Simulation summary

We ran r2SCAN on Na diffusion via vacancies in divanadium nitride (space group P3̄1m, trigonal) (on the V sublattice, in a pair with one V vacancy) and found that its net Bader charge of the Na atom in the transition state is 0.77 e, its local magnetic moment on Na in the transition state is 0 μB, its saddle-point relaxation volume is 2.4 Å^3 and its minimum Na-N distance at the transition state is 2.10 Å.
We ran r2SCAN on Na diffusion via vacancies in molybdenum monocarbide (space group P6̄m2, hexagonal) (substitutional on the Mo site, paired with V_Mo) and found that its QTAIM charge of Na in the ground-state configuration is 0.78 e, its local magnetic moment on Na in the most stable configuration is 0 μB, its ΔV_rel (ground state) is -1.7 Å^3, its closest Na-C contact in the lowest-energy structure is 2.40 Å and its closest Na-Mo contact in the lowest-energy structure is 2.66 Å.
We ran r2SCAN on H at an interstitial site adjacent to Na at the Cd position in sphalerite-type cadmium telluride (charge 0, atom: Na with 6 Te at 2.98 to 3.62 Å and 3 Cd at 3.28 Å, part of the defect) and found that its ground-state Bader charge of Na is 0.83 e.
We ran r2SCAN on substitutional Na on the Ti site in amorphous Ti₃₅Al₁₅N₅₀ (site-averaged) (remark: a learned potential made the glass) and found that its Q_B(Na) is 0.82 e, its Bader volume of Na is 7.3 Å^3, its μ(Na) is 0 μB and its nearest-neighbor distance of Na is 2.21 Å.